Simulation summary

We ran DFT-PBEsol on NbY$_6$O$_{12}$ [R$\bar{3}$] and found that its volume is 13.3 Å³/atom.

When alpha-SrSiO$_3$ [C2/c] ((010)-plane biaxial strain: -0.5%) is calculated with DFT-PBEsol, the energy relative to the unstrained cell is 0.404 meV/atom and the mean in-plane stress, positive in tension is -0.723 GPa.

We ran DFT-r2SCAN on Y$_4$SiO$_8$ [C2/m] and found that its electron effective mass is 0.57 m_e.

We ran MS1 on RuLa$_3$Mg [Pm$\bar{3}$m] ((001)-plane biaxial strain: +0.5%) and found that its density of states within about 0.2 eV of the Fermi level is 0.915 states/eV per atom, its energy relative to the unstrained cell is 0.354 meV/atom and its mean in-plane stress, positive in tension is 0.412 GPa.

We ran DFT-PBEsol on CuGdSi [P6$_3$/mmc] ((10$\bar{1}$0)-plane biaxial strain: -4.5%) and found that its computed band gap is 0.00 eV.

We ran DFT-r2SCAN on Ga$_2$Co$_4$VMg [P4/mmm] and found that its formation energy is -0.20 eV/atom.

When GaPt$_2$Mn [Fm$\bar{3}$m] is calculated with DFT-HSE06 (remark: doubtful: it includes the strain energy of another functional's geometry), the formation energy is -0.77 eV/atom.

When Co2NiGe [P4/mmm] is calculated with DFT-HSE06 (remark: doubtful), the elastic constant C11 is 177.3 GPa, the elastic constant C12 is 187.8 GPa, the elastic constant C13 is 98.07 GPa, the elastic constant C33 is 253.0 GPa and the elastic constant C44 is 75.15 GPa.

We ran SCAN on WTiZr$_2$Si$_4$ [Pm] (+2.25% (001) biaxial strain, out-of-plane dimension fixed) and found that its computed band gap is 0.00 eV.

When beta-InSe [P6$_3$/mmc] (initial space group P63/mmc) is calculated with PBEsol+D3(BJ), the volume is 28.5 Å³/atom.

When Zn$_5$FeY [P4/mmm] is calculated with DFT-r2SCAN (remark: not the ground state), the volume is 17.6 Å³/atom.

When Al$_4$NiCoO$_8$ [F$\bar{4}$3m] is calculated with DFT-r2SCAN (remark: not the ground state), the magnetic moment is 0.36 μB/atom.

When PtAgB [P$\bar{3}$m1] (under uniaxial strain of -2% in the [11$\bar{2}$0] direction) is calculated with DFT-HSE06 (remark: doubtful: the cells may differ in a second way, such as a distortion that only some of them made, so their differences needn't come from the stated change), the density of states within about 0.4 eV of the Fermi level is 0.302 states/eV per atom.

When CuCo$_7$ [Fm$\bar{3}$m] is calculated with MACE-MPA-0 (machine-learned potential), the lowest optical phonon at the zone centre (negative if imaginary) is 101.2 cm⁻¹.

We ran mTASK on Ni$_3$Co$_3$Ru [R3m] and found that its spin polarisation near the Fermi level is -62.58 % and its largest spin moment on one atom is 2.114 μB.

When SnAu$_4$Ba [F$\bar{4}$3m] is calculated with DFT-PBEsol, the volume is 21.7 Å³/atom.

When Ti$_2$ZrSnO$_8$ [P422] is calculated with mTASK, the electron effective mass is 0.68 m_e.

We ran MN15-L on alpha-Ta$_2$C [P$\bar{3}$m1] and found that its density of states within about 0.2 eV of the Fermi level is 0.229 states/eV per atom.

We ran DFT-r2SCAN on ZnAu$_2$SiSe$_4$ [Pmn2$_1$] and found that its longest distance from Zn to its first shell of neighbours is 3.008 Å.

When Ta$_2$AlYO$_8$ [P2] is calculated with DFT-HSE06, the computed smallest direct gap is 5.478 eV and the median energy of the optical transitions is 10.23 eV.

When AlW$_2$Ta [Fm$\bar{3}$m] (same cell size and shape as TaW$_2$Cu) is calculated with DFT (LDA), the density of states within about 0.2 eV of the Fermi level is 0.863 states/eV per atom and the mean Fermi velocity is 4.612 10⁵ m/s.

We ran TPSS on TiInCu$_2$NaSe$_4$ [P$\bar{4}$2m] and found that its computed band gap is 1.00 eV.

We ran PET-OMat-S (machine-learned potential) on GaAlNp [P6/mmm] (P6/mmm configuration, 40% heteroatomic pairs) and found that its volume is 19.0 Å³/atom.

We ran HSE12s on CdPb$_3$Se$_4$ [P4/mmm] and found that its computed smallest direct gap is 0.653 eV.